| Formula | Space group | Method | ⟨ε_∞⟩ | Long-wavelength refractive index n_∞ averaged over polarisation directions | Birefringence (n_e − n_o) |
|---|---|---|---|---|---|
| RbCsMgBr4 | I4mm | BLYP | 2.886 | 1.699 | -0.019 |